Calculated properties

NaVO(PO4) (space group Pnma) by r²SCAN+U -> electron effective mass 2.50 m0